First-principles data

[r2SCAN+D3(BJ)] C4H5BrClN3 (space group P-1) (remark: doubtful): orientationally averaged effective hole mass (harmonic average) = 1.636 m0
[BLYP] Sc4AlSiNO8 (space group P21/c) (remark: doubtful): electron band mass = 5.90 m0
[PET-MAD-S 1.6 (machine-learned potential)] ScPd5Sb (space group P4/mmm): B0 = 127 GPa
[PBEsol] BaSrIrMg (space group R3m), +1.2% biaxial strain parallel to (0001) (remark: doubtful): average electron speed at the Fermi level = 3.401 10⁵ m/s